Computed values

According to ωB97M-V//r²SCAN+rVV10, the reaction Ga(hfac)* + 2 F* → Ga vacancy + GaF2(hfac)(g) at a top Ga atom (originally bonded to 3 F and 2 O) on fluorinated β-Ga2O3(010), θ(F) = 11.6 nm⁻² (1.37 nm² cell) (remark: not checked against measurements; a state may be metastable; the surface is metastable, as it has a lower form) has a desorption energy of the etch product of 4.80 eV.

At the r²SCAN+rVV10 level, the reaction Hf(OCH3)* + 3 Cl* → Hf vacancy + HfCl3(OCH3)(g) at a top Hf atom (originally bonded to 4 O and 3 Cl) on m-HfO2(-111) chlorinated to 9.2 Cl per nm² (1.31 nm² cell) (remark: not checked against measurements; includes the strain of a crowded layer; may include a rearrangement of the surface) shows a desorption energy of the etch product of 2.14 eV.